DFT results

formula, space group, theory, remark, result
AlC, P6_3/mmc, rev-vdW-DF2, without LO-TO splitting, top zone-centre optical mode 655 cm⁻¹
SnC2O6, C222, PBE, -, average volume per atom 12.3 Å³ per atom